First-principles data

Task: estimate the RPBE result for hexagonal PdBi (space group P6$_3$/mmc, hexagonal) (remark: not checked against measurements).
Answer: areal ballistic conductance for transport normal to the (0001) plane 0.688 ×10¹⁵ S/m², areal ballistic conductance for transport normal to the (10$\bar{1}$0) plane 0.728 ×10¹⁵ S/m², areal ballistic conductance for transport normal to the (11$\bar{2}$0) plane 0.752 ×10¹⁵ S/m², areal ballistic conductance for transport normal to the (10$\bar{1}$1) plane 0.706 ×10¹⁵ S/m² and orientation-averaged ballistic conductance per unit area 0.706 ×10¹⁵ S/m²